| Crystal | Case | Theory | Result |
|---|---|---|---|
| wurtzite-structure AlN with an overall cation-site B fraction of 25% and the dopants placed only in every other basal plane | relaxed lattice, Al36B12N48 simulation cell | r²SCAN+rVV10 | average Z*_Born(Al) for directions perpendicular to c 2.55 e; mean Born effective charge of aluminum parallel to the c axis 2.77 e; average Z*_Born(B) for directions perpendicular to c 2.29 e; mean Born effective charge of boron parallel to the c axis 2.24 e; average Z*_Born(N) for directions perpendicular to c -2.48 e; mean Born effective charge of nitrogen parallel to the c axis -2.64 e |
| wurtzite Al0.75Sc0.25N with Zn on 12.5% of the cation sites and compensating vacancies on 4.17% of the N sites | stress-free, one quasi-random Al30Sc12Zn6N46 cell | r²SCAN+rVV10 | average Z*_Born(Al) for directions perpendicular to c 2.59 e; mean Born effective charge of aluminum parallel to the c axis 2.71 e; average Z*_Born(Zn) for directions perpendicular to c 1.67 e; mean Born effective charge of zinc parallel to the c axis 2.01 e; average Z*_Born(Sc) for directions perpendicular to c 3.00 e; mean Born effective charge of scandium parallel to the c axis 3.33 e |